Computed values

Formula	Symmetry	System	Theory	Result
monoclinic hafnia	P2_1/c, #14	Sr_Hf–C_O pair, net charge +4, oxygen site of coordination number 3, defect symmetry C1	RPBE at r2SCAN's lattice	mean separation of the defect's carbon atom from 3 neighbouring oxygen atoms 1.294 Å
α-quartz silica	-	P_Si–C_Si pair, charge state +1, C1 symmetry	PBEsol at r2SCAN's lattice	mean separation of the defect's carbon atom from 3 neighbouring oxygen atoms 1.286 Å; length of the shortest P–O bond at the defect center 1.474 Å